## zinc-blende GaAs, beryllium-on-gallium substitution
hybrid DFT (HSE06) results
remark: shallow levels aren't counted
only stable charge: -1 e